DFT results

| Formula | Symmetry | Functional | Remark | Mean electron effective mass [m_e] |
|---|---|---|---|---|
| Au2AlBSe4 | I-4 | r2SCAN+D4 | - | 0.10 |
| cubic AuSr2P | Fm-3m | PBEsol+D3 | - | 0.13 |
| monoclinic CdSbO2I | P21/m | DFT (r2SCAN) | - | 0.48 |
| tetragonal Al2GaPAs2 | I-4m2 | PBEsol+D3 | doubtful | 0.33 |
| monoclinic AuRb2Cs2I2Cl | P2/m | MGGAC | doubtful | 1.15 |
| tetragonal CaAgCsH4 | I4mm | PBEsol+D3(BJ) | - | 2.56 |
| rhombohedral TiCu2Br6 | R-3 | r2SCAN+rVV10 | doubtful | 2.02 |
| monoclinic ordered PbS0.75Se0.25 | C2/m | HLE17 | doubtful | 0.21 |
| monoclinic Ta2LuYO8 | C2 | DFT-PBEsol | - | 1.44 |
| orthorhombic Ba5OSe4 | Immm | SCAN+rVV10 | - | 0.56 |
| monoclinic In3Na2Br4Cl | C2/m | DFT-PBEsol | doubtful | 0.43 |
| In2GaP2Sb | Cm | DFT (r2SCAN) | doubtful: the gap is so narrow that the bands may be inverted | 0.05 |
| trigonal ordered K0.5Li0.5BeP | P-3m1 | DFT-PBEsol | - | 0.48 |
| orthorhombic Ca4NPTe | Cmcm | DFT-PBEsol | - | 0.31 |
| orthorhombic Y2S2Se | Immm | DFT (r2SCAN) | - | 0.47 |
| tetragonal Al2GaP2Sb | I-4m2 | rSCAN | - | 0.34 |
| Be4Se3O | P-43m | r2SCAN+D4 | - | 0.39 |
| hexagonal CuRbSe | P-6m2 | DFT (r2SCAN) | - | 0.12 |
| tetragonal LiRb2OCl | P4/mmm | DFT-PBEsol | - | 0.40 |
| rhombohedral TaLiSe3 | R3c | DFT-PBEsol | - | 0.34 |
| NaIrSe2 | P-3m1 | DFT-PBEsol | - | 0.28 |
| In5AlAs3P3 | P3m1 | DFT-PBEsol | doubtful: the gap is so narrow that the bands may be inverted | 0.03 |
| triclinic GaAlIn4P4Sb2 | P1 | DFT (r2SCAN) | - | 0.08 |
| In4GaAl3P8 | P-4m2 | TASK | - | 0.31 |
| monoclinic Bi2SO6 | C2/c | DFT (r2SCAN) | - | 0.55 |
| orthorhombic ordered Cd0.5Hg0.25Zn0.25Te | Pmm2 | r2SCAN+rVV10 | - | 0.07 |
| orthorhombic Ba2KSbO5 | Immm | GAM | - | 0.46 |
| monoclinic Bi2SrBaO2S3 | Cm | DFT (LDA) | - | 0.41 |
| hexagonal CaSrNI | P63mc | r2SCAN+D4 | - | 0.67 |
| orthorhombic Pt2ZnBaO6 | Amm2 | DFT-PBEsol | - | 1.07 |
| MgBe2ZnSe4 | P-42m | DFT-PBEsol | - | 0.21 |
| tetragonal Ga4GeSb2Se | I-42m | DFT (r2SCAN) | - | 0.03 |